PET-OMat-S (machine-learned potential) run on InGa5Se3Te2S, sheet (remark: doubtful: the cell and its end members may not have kept one structure) finished: enthalpy of mixing from the two-dimensional end members In6Se3Te2S and Ga6Se3Te2S of the same structure type = 12.50 meV/atom
DFT (PBEsol) run on In2Ga4Se3Te2S, sheet (remark: doubtful: the cell and its end members may not have kept one structure) finished: enthalpy of mixing from the two-dimensional end members In6Se3Te2S and Ga6Se3Te2S of the same structure type = 7.094 meV/atom